At the r²SCAN level, hexagonal BaPd3Zn2 [P6/mmm, no. 191] shows a shortest Pd–Zn bond length of 2.59 Å and a shortest Ba–Zn bond length of 3.32 Å.
At the r²SCAN level, Pd9Al2Sb [P4/mmm] shows an ε2 at 0.5 eV excluding the intraband (Drude) term of 49, an ε2 at 0.75 eV excluding the intraband (Drude) term of 44, an ε2 at 1 eV excluding the intraband (Drude) term of 38, an ε2 at 1.25 eV excluding the intraband (Drude) term of 40, an ε2 at 1.5 eV excluding the intraband (Drude) term of 38 and an ε2 at 2 eV excluding the intraband (Drude) term of 28.
At the r²SCAN+rVV10 level, La2Fe2I [P63/mmc] shows a n(I 5p) per atom summed over filled states of 5.2 and a DOS-weighted average of E − EF over occupied I 5p states of -4.90 eV.
According to r²SCAN+U, KCdUCl6 [P-31c] has a U magnetic moment of 2.72 μ_B.
At the r²SCAN level, tetragonal LaRuPN [P4/nmm, no. 129] shows a worst-axis ρ0λ of 21.2 ×10⁻¹⁶ Ω m².
According to r²SCAN, rhombohedral SrCaMg2In4 [R-3m, no. 166] has a mean Sr Bader volume of 22.9 Å^3, a mean Ca Bader volume of 15.2 Å^3, a mean Mg Bader volume of 9.1 Å^3 and a mean In Bader volume of 42.5 Å^3.
According to r²SCAN, monoclinic ScPd8Cu2 [C2/m, no. 12] has a mean Sc Bader volume of 9.6 Å^3, a mean Pd Bader volume of 16.1 Å^3 and a mean Cu Bader volume of 11.5 Å^3.
At the r²SCAN level, orthorhombic Hf3GeP2 [Immm, no. 71] shows a perceptual lightness L* of 71, a color coordinate a* of -1, a b* coordinate in CIELAB colour space of -4 and a colour coordinate C* (CIELAB) of 4.
According to r²SCAN, RbCaGaF6 [Imma] has a formation energy of -3.40 eV/atom.
According to r²SCAN, trigonal Nb3Fe8Al [P3m1, no. 156] has a bulk modulus of 162 GPa.
At the r²SCAN level, orthorhombic Cr2CoNi [Pmmm, no. 47] shows a Cr 3d projected DOS at the Fermi level (states/eV per Cr atom) of 0.87, a Co 3d projected DOS at the Fermi level (states/eV per Co atom) of 0.96 and a Ni 3d projected DOS at the Fermi level (states/eV per Ni atom) of 0.71.
According to r²SCAN, Sr4LaIn5 [P4/mmm] has a rigidity modulus of 20.7 GPa, a Young's modulus (Y) of 51.7 GPa, a Poisson ratio (ν) of 0.25, a theoretical density of 5.37 g/cm^3, an inverse volume compressibility of 33.8 GPa and a universal anisotropy index A^U of 1.8.
At the r²SCAN level, monoclinic Fr3AlGe2O7 [C2/c, no. 15] shows a convex hull distance ΔE_hull of 0.0 meV per atom, a theoretical density of 5.91 g/cm^3 and a ΔEf with SOC of -2.190 eV/atom.
According to r²SCAN, monoclinic Sc4PTe2Se [P2/m, no. 10] has a Vzz(P) of -0.30 ×10²¹ V/m², a (Vxx − Vyy)/Vzz at the P site of 0.29, a Vzz(Se) of -2.21 ×10²¹ V/m² and a (Vxx − Vyy)/Vzz at the Se site of 0.10.
According to r²SCAN+U, BiMnCr2O8 [Cmmm] has an elastic stiffness C44 of 123 GPa, an elastic stiffness C55 of 93.5 GPa and an elastic stiffness C66 of 35.3 GPa.
According to HSE06, triclinic PdSi3P2 [P1, no. 1] has a calculated Eg of 0.35 eV.